With r²SCAN molecular dynamics, we obtain for the recoil ejection of Cl from the surface of dimerized Si(100) (2×1) with a single Cl chemisorbed on every dimer atom (kick 50° from the outward normal at a random open azimuth to the Cl atom, which has 1 Cl-Si bond to the surface and is outermost, 1.18 nm² cell at 0 K, one trajectory after a recoil of 5.899 eV) a chlorine height increase Δh at 193.04 fs of 3.52 Å.
With r²SCAN molecular dynamics, we obtain for the recoil ejection of Cl from the surface of hydroxylated monoclinic HfO2(-111), with 2.3 terminal OH and 2.3 bridging OH per nm², then modified (OH replaced by Cl: 3.1 per nm²) (Cl atom 0.28 Å below the topmost atom, with 2 Cl-Hf bonds to the surface, 6.889 eV recoil along the outward surface normal, 1.31 nm² cell, 0 K, single trajectory) (remark: the fragment may still share charge with the slab where its flight was stopped) a chlorine height increase Δh at 8.75 fs of 0.53 Å, a chlorine height increase Δh at 17.75 fs of 1.02 Å, a chlorine height increase Δh at 28.25 fs of 1.54 Å, a chlorine height increase Δh at 38.75 fs of 2.00 Å, a chlorine height increase Δh at 52.25 fs of 2.54 Å and a chlorine height increase Δh at 65.75 fs of 3.03 Å.